DFT results

## bare cubic TaN(100), distorted, surface Ta atom (bonded to 5 N, and to O of the adsorbate; 0.1 Å below the adsorbate-free surface's top heavy atom; Ta-N 1.96 to 2.35 Å, Ta-adsorbate O 1.94 Å) beside reacted O3 (split into 3 × O (on Ta)), coverage 0.65 per nm²
PBEsol ΔSCF on r2SCAN+rVV10 geometries results
remark: its lab check passed, but had no case like this; the thin slab distorts; the surface is metastable, as it has a lower form; the slab is probably too thin, so it may be 0.4 eV off; other products may be lower
Ta 4f7/2 relative binding energy (substrate line set to zero): 0.36 eV

## α-cristobalite SiO2(101) with 4.9 single silanols per nm², Ta atom (bonded to 5 F, and to O of the surface) of intact adsorbed TaF5, coverage 0.61 per nm²
PBEsol ΔSCF on r2SCAN+rVV10 geometries results
remark: not checked against measurements; less sure, as electrons probably drifted into a level that the hole pulls down; less sure for a transition metal in a compound
XPS chemical shift of Ta 4f7/2 vs. Ta bonded to 5 F in TaF5(g): -1.39 eV

## pristine surface of amorphous InGaZnO4, Ta atom (bonded to 5 N, and to O of the surface) of intact adsorbed Ta(NMe2)5, surface coverage 0.86 nm⁻²
HSE06 ΔSCF on r2SCAN+rVV10 geometries results
remark: not checked against measurements; one small patch, and a learned potential made the glass; partly dissociated, with a bond stretched by over 18%; at best metastable, as a reacted form is lower; a bond of the surface opens; less sure for a transition metal in a compound
core-level Ta 4f7/2 binding-energy shift (relative to Ta bonded to 5 N in gaseous Ta(NMe2)5): 1.35 eV

## hydroxylated monoclinic HfO2(-111), with 2.3 terminal OH and 2.3 bridging OH per nm², Ta atom (in Cl4Ta; bonded to 4 Cl, and to 2 O of the surface) of the adsorbed product of the step O-H* + TaCl5 → O-TaCl4* + HCl, coverage 0.76 per nm²
HSE06 ΔSCF on r2SCAN+rVV10 geometries results
remark: not checked against measurements; the product may have lower forms; less sure for a transition metal in a compound
XPS chemical shift of Ta 4f7/2 vs. Ta bonded to 5 Cl in TaCl5(g): -2.27 eV